First-principles data

Within transition-state theory on r²SCAN+rVV10, tricarbonyl(trimethylenemethane)ruthenium adsorbed on a full inhibitor layer of aniline (bound by aniline → C6H6N* + ½ H2; 3.9 per nm²), less one molecule per cell, on bare Cu(100) slab (1.01 nm² slab cell, gas phase at 10 Pa) (remark: not checked against measurements; with estimated vibrations) is found to have a log10 of the equilibrium fractional coverage by the intact molecule at 250 °C, ignoring reactions of -8.1.
Within rev-vdW-DF2//r²SCAN+rVV10, the reaction [C4H9O3P]H* + Ru(EtCp)2 → [C4H9O3P]Ru(EtCp)* + EtCpH (Ru(EtCp)2 = bis(ethylcyclopentadienyl)ruthenium) at a full inhibitor layer of butylphosphonic acid (bound by BuPO3H2 + OH* → PC4H10O3* + H2O; 1.4 per nm²) on amorphous WO3 slab with a surface OH density of 4.1 per nm², modeling the native oxide on tungsten (slab cell with a surface area of 1.46 nm²) (remark: not checked against measurements; an electron may have moved between the precursor and the surface; may be too low, as electrons probably enter the slab's coarsely sampled conduction band; one patch of a glass that a learned potential made) is found to have a ΔE_TS (vs. separated reactants) of 1.60 eV.